First-principles data

ZnMnPbF₆ [P312]; r²SCAN; ΔH_f: -2.68 eV/atom